Calculated properties

Formula  System  Functional  Length of the Si–C bond formed in the reaction, in the product geometry [Å]
α-quartz SiO2 (0001), 9.7 F/nm²  etch step (*O)2SiF2 + CF3(g) → (*O)SiF2(CF3) + *O• (CF3• breaking the Si-O back bond, from the Si side), 1.44 nm² surface cell  r2SCAN+rVV10  1.92